{"compound": "F2 Li1 Lu1 O1", "space_group": "P2_1/m, #11", "method": "DFT-r2SCAN", "volume [Å³ per atom]": 12}
{"compound": "KAgCl2", "space_group": "I41/amd", "method": "DFT-HSE06", "computed band gap [eV]": 3.9}
{"compound": "Cr1 Cs1 Se2", "space_group": "R-3m, #166", "method": "DFT-PBE", "net moment [μB per atom]": 0.0}
{"compound": "Heusler Ru2HfSn", "method": "DFT-PBE", "density [g/cm³]": 12.37, "energy above competing phases [meV/atom]": -138, "cohesive energy [eV/atom]": 6.36, "states at Fermi level [per eV per atom]": 0.06}
{"compound": "ScCrZrO5", "space_group": "Cmc21", "method": "DFT-PBE", "computed band gap [eV]": 1.0}
{"compound": "RbMnZrF7", "space_group": "Cmcm", "method": "a test of r2SCAN+U's magnetic order (no splitting calculated)", "mean altermagnetic splitting in HSE06 [eV]": 0.000}
{"compound": "potassium ozonide (KO3)", "space_group": "Imm2, #44", "method": "DFT-r2SCAN", "density [g/cm³]": 1.95, "energy above competing phases [meV/atom]": 61, "cohesive energy [eV/atom]": 3.00}
{"compound": "Ga2 Li5", "space_group": "R-3m, #166", "system": "compare: mixture", "method": "PBEsol against the same mixture", "energy in PBEsol above the mixture of its competing phases [meV per atom]": -1}